First-principles data

[LDA] HfZrVSe6, 2D slab, biaxial strain ε∥ = +1%: average DOS within approximately ±0.2 eV of the Fermi level = 0.692 states/eV per atom, spin polarisation near the Fermi level = 38.99 %, largest atomic spin magnetic moment = 1.603 μB
[r2SCAN+rVV10] Sn3Zr2TiO9 [Amm2, orthorhombic] (remark: doubtful): average electron effective mass = 2.34 m₀
[PBE] rutile tin(IV) oxide [P42/mnm, tetragonal], +2% (001) biaxial strain, out-of-plane dimension fixed: strain energy per atom = 9.345 meV/atom, avg. in-plane stress (+ = tension) = 6.122 GPa
[PET-OMat-S (machine-learned potential)] Ta5W2C7 [R-3m, rhombohedral], (0001) plane strained biaxially by +2.25%: V/N = 11.3 Å3/atom
[PBE] SnSi3O8 [Fmm2], at 3 GPa: lattice parameter a = 5.449 Å, b lattice parameter = 13.03 Å, unit cell dimension c = 13.44 Å, density = 2.304 g/cm3, average nearest-neighbor distance ⟨dNN⟩ = 1.638 Å, minimum distance from O to its nearest neighbors = 1.599 Å
[LDA] InGa3P4 [P3m1, trigonal]: calculated lowest direct band-gap energy E_dir = 0.576 eV
[PBE] Pb4SSe3 [P4/mmm, tetragonal], uniaxial [001] strain of -1.5%: strain energy per atom = 2.697 meV/atom, uniaxial normal stress (compression negative) = -1.955 GPa
[PBE+D3(BJ)] wurtzite ZnO [P63mc], +1.5% biaxial strain in the (0001) plane: strain energy per atom = 3.219 meV/atom, avg. in-plane stress (+ = tension) = 2.992 GPa
[RPBE] Co3Pd [P-6m2, hexagonal], fixed Co3Cu cell: average DOS within approximately ±0.2 eV of the Fermi level = 0.927 states/eV per atom, average electron speed at the Fermi level = 3.203 10⁵ m/s, spin polarisation near the Fermi level = -64.61 %, largest atomic spin magnetic moment = 1.761 μB
[optB88-vdW] LaOH [Fddd, orthorhombic], at 9 gigapascals: calculated lowest direct band-gap energy E_dir = 2.136 eV
[PBE] HfSi2C3 [P63mc, hexagonal] (remark: doubtful): static dielectric constant ε0 = 15.3
[PBEsol] Be [P63/mmc]: c-axis resistivity–mean free path product = 25.36 10⁻¹⁶ Ω m²
[MACE-MPA-0 (machine-learned potential)] Ga2AlP3 [I-4m2, tetragonal], (001) plane strained biaxially by -1.5% (remark: without LO-TO splitting): highest optical phonon frequency at Γ = 441 cm^-1
[PBE] orthorhombic perovskite barium metatitanate, (100) plane strained biaxially by -2.4%: d_max from Ti to its first coordination shell = 2.028 Å, strain component in the direction normal to (100) = 1.693 %
[LDA] TiGeSi2O8 [P3m1, trigonal]: calculated band gap = 4.46 eV
[HSE06] Cd6SSe4Te [P3m1, trigonal]: calculated lowest direct band-gap energy E_dir = 0.838 eV
[PBE] tetragonal Ruddlesden-Popper Sr3Hf2O7 [I4/mmm, tetragonal], at 7.5 gigapascals: lattice parameter a = 4.065 Å, unit cell dimension c = 20.66 Å, density = 7.118 g/cm3, average nearest-neighbor distance ⟨dNN⟩ = 2.163 Å, minimum distance from Hf to its nearest neighbors = 2.033 Å, d_max from Hf to its first coordination shell = 2.064 Å
[LDA] Ta3Nb4N7 [C2/m, monoclinic], at 6 gigapascals: V/N = 10.2 Å3/atom
[rSCAN] WTaC2 [P4/mmm, tetragonal], fixed NbTaC2 cell: average DOS within approximately ±0.2 eV of the Fermi level = 0.416 states/eV per atom, average electron speed at the Fermi level = 8.049 10⁵ m/s
[r2SCAN] Li4MnB2O6 [Pnnm, orthorhombic]: largest atomic spin magnetic moment = 4.590 μB
[PET-OMat-S+D3(BJ) (machine-learned potential)] lithium metathiogermanate (Li2GeS3) [Cc, monoclinic]: compression modulus = 39 GPa
[r2SCAN] ZnAl [R-3m, rhombohedral] (remark: doubtful: it includes the strain energy of another functional's geometry): relative energy E_rel (reference: Cm structure) = -3.82 meV/atom
[SevenNet-0 (machine-learned potential)] HfSiC2 [P63mc, hexagonal]: C44 = 59.46 GPa, isotropic Poisson ratio (VRH) = 0.341, polycrystalline P-wave velocity = 6.160 km s⁻¹, aggregate shear-wave velocity VS = 3.023 km s⁻¹, elastic Debye temperature θD = 432.0 K
[r2SCAN] ZrV4C3 [P63/mmc], at 5 GPa: average DOS within approximately ±0.4 eV of the Fermi level = 0.654 states/eV per atom
[LAK] Ca2TiSiO6 [P4/mmm, tetragonal], uniaxial [110] strain of +0.5%: calculated band gap = 2.32 eV
[LDA] TiVO4 [Pc, monoclinic], +3.38% shear, axes [001] and [010]: average DOS within approximately ±0.4 eV of the Fermi level = 0.415 states/eV per atom, spin polarisation near the Fermi level = 65.30 %, largest atomic spin magnetic moment = 0.719 μB
[PBE] CuMnO2 [P-1, triclinic], at 1.5 gigapascals: calculated band gap = 0.74 eV
[PBE] Hg3SSeTe [P3m1]: lattice parameter a = 4.464 Å, unit cell dimension c = 10.95 Å, density = 7.383 g/cm3, average nearest-neighbor distance ⟨dNN⟩ = 2.677 Å
[PBEsol+D3(BJ)] GaInAsBi [R3m, rhombohedral]: ΔHf = -0.02 eV atom⁻¹
[PBE] scandium (Sc) [P6/mmm, hexagonal]: calculated band gap = 0.00 eV [measured: Sc (phase not stated): band gap 0 eV (metallic, no gap)]
[r2SCAN] Ba2ZrTiO6 [P4/mmm, tetragonal], uniaxial [001] strain of -2%: strain energy per atom = 5.204 meV/atom, uniaxial normal stress (compression negative) = -5.933 GPa
[LAK] Nb3AsP2 [Cm, monoclinic], (001) plane strained biaxially by +1.5%: average DOS within approximately ±0.4 eV of the Fermi level = 0.225 states/eV per atom